Computed values

formula; symmetry; functional; result
RbK2AuO2; No. 58; r²SCAN; "NN Au–O separation 2.01 Å; NN K–O separation 2.54 Å; NN Rb–O separation 2.99 Å"
Mg8Pt2Ge; C2/m; r²SCAN; "NN Mg–Pt separation 2.65 Å; NN Mg–Ge separation 2.75 Å"
La2Ni2Pt5In; No. 127; r²SCAN; "NN Ni–Pt separation 2.59 Å; NN La–Ni separation 2.69 Å; NN Pt–In separation 2.91 Å"
IrPdZn6; No. 25; r²SCAN; "shortest Zn–Zn distance 2.56 Å; NN Ir–Zn separation 2.60 Å; NN Pd–Zn separation 2.63 Å"
C16H17AlBrNS; No. 2; r²SCAN+rVV10; "NN H–C separation 1.08 Å; NN N–C separation 1.32 Å; shortest C–C distance 1.38 Å; NN C–S separation 1.73 Å; NN C–Br separation 1.89 Å; NN Al–C separation 1.99 Å"
MgNiCuSn; No. 216; r²SCAN; "NN Cu–Sn separation 2.69 Å; NN Mg–Ni separation 2.69 Å; NN Ni–Sn separation 2.69 Å"
Tl2AgBiF6; No. 12; r²SCAN; "NN Bi–F separation 2.26 Å; NN Ag–F separation 2.41 Å; NN Tl–F separation 2.74 Å"
Ce2TiO5; No. 62; r²SCAN+U; "NN Ti–O separation 1.78 Å; NN Ce–O separation 2.37 Å"
C22H20CdN6O10; No. 2; r²SCAN+rVV10; NN Cd–N separation 2.25 Å
LaMgAg2; No. 166; r²SCAN; "NN Mg–Ag separation 2.89 Å; NN La–Ag separation 3.09 Å"
K2PdH6; No. 225; r²SCAN; "NN Pd–H separation 1.63 Å; NN K–H separation 2.90 Å"
K2UZrO6; Fm-3m; r²SCAN; "NN U–O separation 2.09 Å; NN Zr–O separation 2.10 Å; NN K–O separation 2.96 Å"
Li4CrSbO6; C2; r²SCAN+U; "NN Cr–O separation 1.99 Å; NN Sb–O separation 1.99 Å; NN Li–O separation 2.06 Å"
ScRh2Cu; No. 123; r²SCAN; "NN Rh–Cu separation 2.69 Å; NN Sc–Rh separation 2.69 Å"
Ti5Mn4In; P4/mmm; r²SCAN; "NN Ti–Mn separation 2.53 Å; NN Ti–In separation 2.95 Å"
RaSr5Te6; No. 12; r²SCAN+rVV10; "NN Sr–Te separation 3.28 Å; NN Ra–Te separation 3.49 Å"
TlZnPdF6; Imma; r²SCAN; "NN Zn–F separation 1.94 Å; NN Pd–F separation 1.96 Å; NN Tl–F separation 2.76 Å"
CrNb3Se6; No. 182; r²SCAN; "NN Cr–Se separation 2.55 Å; NN Nb–Se separation 2.60 Å"
Cs2DyTmSe4; No. 10; r²SCAN+rVV10; "NN Tm–Se separation 2.84 Å; NN Dy–Se separation 2.87 Å; NN Cs–Se separation 3.54 Å"
Nb3C2; No. 70; r²SCAN; NN Nb–C separation 2.16 Å
V2Rh5Pt5; No. 12; r²SCAN; "NN V–Rh separation 2.60 Å; NN Rh–Pt separation 2.63 Å; shortest Pt–Pt distance 2.66 Å"
C28H24N2O2S; No. 5; r²SCAN+rVV10; "NN C–H separation 1.08 Å; NN C–O separation 1.22 Å; NN C–N separation 1.37 Å; shortest C–C distance 1.39 Å; NN C–S separation 1.79 Å"
Cu2RuO5; No. 12; r²SCAN+U; "NN Ru–O separation 1.74 Å; NN Cu–O separation 1.91 Å"
LaSn4; No. 74; r²SCAN; "shortest Sn–Sn distance 2.98 Å; NN La–Sn separation 3.35 Å"